First-principles data

ZrMo₂O₈ in P3̄m1, uniaxial ε_[112̄0] = +2%, ε_⊥ = 0 by r²SCAN+rVV10 => mean electron effective mass 0.86 electron masses